| Formula | Space group | Theory | Formation energy [eV/atom] |
|---|---|---|---|
| rhombohedral La2Mg16Ag | R3m, rhombohedral | r2SCAN meta-GGA | -0.09 |
| monoclinic Li2TcGaH6 | Cm, monoclinic | r2SCAN meta-GGA | -0.26 |
| Sc2TiRu5Si2 | P4/mbm | r2SCAN meta-GGA | -0.76 |
| orthorhombic LaPd7Cu5 | Imm2, orthorhombic | r2SCAN meta-GGA | -0.34 |